DFT results

With r2SCAN+rVV10, we obtain for ThRh₃C(1 1 1) surface [Pm3̄m] a work function φ of 3.98 eV.

With r2SCAN, we obtain for the (11-22) surface of Ti2Ni3Zn [P63/mmc] a work function φ of 4.30 eV.

With r2SCAN, we obtain for Ho₃Te₂(0 1 3) surface [Pnma] a work function φ of 3.12 eV.

With r2SCAN+rVV10, we obtain for Pb₄P₃(0001) surface [R3̄m] a work function φ of 4.23 eV.

Calculations on Hf₃ZnO(1 5 0) surface [Cmcm] with r2SCAN+rVV10 yield a work function φ of 3.82 eV.

Calculations on TiPt₂Cu(0 0 1) surface [I4/mmm] with r2SCAN+rVV10 yield a work function φ of 4.66 eV.

Calculations on the (331) surface of LiRh2Ge [Fm-3m] with r2SCAN yield a work function φ of 3.92 eV.

Calculations on Ti₃C₂N(1 0 3) surface [Immm] with r2SCAN yield a work function φ of 3.69 eV.

Calculations on the (310) surface of La5B2N6 [C2/m] with r2SCAN yield a work function φ of 2.06 eV.

Calculations on the (01-4) surface of Ti2Ta4Nb5 [P-1] with r2SCAN yield a work function φ of 4.66 eV.

With r2SCAN, we obtain for the (001) surface of Y3PtGe2 [Pnma] a work function φ of 3.46 eV.

Calculations on full-Heusler Ni₂TiSn(2 1 0) surface (NM calculation) with PBEsol yield a work function φ of 4.33 eV.

With r2SCAN, we obtain for the (01-13) surface of Nb2C [P-3m1] a work function φ of 3.84 eV.

With r2SCAN, we obtain for Li₂Ta₃N₅(0 1 0) surface [C2/m] a work function φ of 2.72 eV.

With r2SCAN, we obtain for Sm₂RhAl₄Ge₂(0 0 1) surface [I4/mmm] a work function φ of 2.49 eV.

With r2SCAN, we obtain for calcium ferrite-type NaTi₂O₄(1 0 0) surface a work function φ of 2.07 eV.